First-principles data

formula & symmetry & system & theory & result \\
\hline
Ga4NPAs2 & I-4 & - & hybrid DFT (HSE06) & calculated direct gap Eg,dir 1.257 eV \\
MoGeSi & P4/mmm, no. 123 & - & DFT (PBEsol) & ΔEf -0.40 eV atom⁻¹ \\
Ba3SeTe2 & Immm & - & DD-PBE0+SOC & calculated direct gap Eg,dir 2.856 eV \\
Zr2PdNi3Al2 & P3m1, no. 156 & - & OFR2 & ΔEf -0.68 eV atom⁻¹ \\
Ni2AuSn2 & P3m1, no. 156 & at a pressure of 9 GPa & hybrid DFT (HSE06) & electronic DOS in a window of about ±0.2 eV centered on the Fermi energy 0.278 states/eV per atom \\
PtMo2S3Se3 & P3m1, no. 156 & - & DFT (r2SCAN) & electronic DOS in a window of about ±0.2 eV centered on the Fermi energy 0.249 states/eV per atom \\
Cs2AuBr & R3m & - & DFT (r2SCAN) & ΔEf -1.20 eV atom⁻¹ \\
HgGaAlSe4 & I-4, no. 82 & - & rMS-RPBEl & hole effective mass (harmonic mean over directions) 0.417 m_e \\